Calculated properties

Within r²SCAN, cubic V₆IrGa [Pm3̄] is found to have a plasma energy ħω_p of 2.99 eV, a vF,rms of 2.21 ×10⁵ m/s and a product of resistivity and mean free path of 13.8 ×10⁻¹⁶ Ω m². hexagonal SrCuZn [P6̄m2] was studied in r²SCAN, where its plasma energy ħω_p equals 5.78 eV, its vF,rms equals 7.56 ×10⁵ m/s, its product of resistivity and mean free path equals 12.3 ×10⁻¹⁶ Ω m², its smallest intraband plasma frequency equals 4.71 eV, its maximum plasma energy ħω_p equals 6.25 eV and its figure of merit ρλ along the optimal transport axis equals 10.8 ×10⁻¹⁶ Ω m².